First-principles data

crystal, symmetry, case, functional, remark, calculated energy gap [eV]
orthorhombic NiIr2Cu5, Pmmm, -, PBEsol, -, 0.0
monoclinic Sr2UCu2S5, C2/m, [001]–[010] shear strain: +4.5%, optPBE-vdW, -, 0.0
rhombohedral COTe, R3m, -, GW (G0W0 from HSE06), -, 6.1
trigonal NbWS3Se, P3m1, -, HSE06+D3(BJ), -, 0.0
orthorhombic FePtO4, Imm2, -, HSE06, doubtful, 0.9
trigonal Ba2CaSb2, P-3m1, cell parameters taken from Ba2SrSb2, HSE12, -, 1.0
tetragonal Ca2HFBr2, P-4m2, -, r²SCANh, -, 5.5
triclinic C20H17N3O3, P1, -, LDA, -, 2.6